According to DFT-PBEsol, a GePrTi(100) slab [No. 129] (4.0 Å film) has a surface energy of 1.45 J/m2.

At the r²SCAN+rVV10 level, the (100) surface of Pb2SnSe3 [Cmmm] (9.1 Å film) (remark: doubtful: it includes the strain energy of another functional's geometry) shows a surface energy of 0.35 J/m2.

According to DFT-r2SCAN, an AuBaS<sub>3</sub>Sc(110) slab [No. 63] (3.8 Å film) has a surface energy of 0.59 J/m2.

At the HSEsol+SOC level, a BaCu<sub>4</sub>P<sub>2</sub>(110) slab [No. 12] (7.6 Å film) (remark: doubtful: it includes the strain energy of another functional's geometry) shows a surface energy of 0.86 J/m2.

At the DFT-r2SCAN level, an AgInS<sub>2</sub>(100) slab [No. 31] (4.1 Å film) shows a surface energy of 0.29 J/m2.

According to DFT-HSE06, an O<sub>2</sub>V(100) slab [No. 87] (15.0 Å film) (remark: doubtful: it includes the strain energy of another functional's geometry) has a surface energy of 0.47 J/m2.

According to SG4, the (100) surface of Ta2Co [I4/mcm] (6.1 Å film) (remark: doubtful: it includes the strain energy of another functional's geometry) has a surface energy of 3.33 J/m2.

At the mBEEF level, an AlN<sub>2</sub>Y(100) slab [No. 33] (11.9 Å film) (remark: doubtful: it includes the strain energy of another functional's geometry) shows a surface energy of 1.43 J/m2.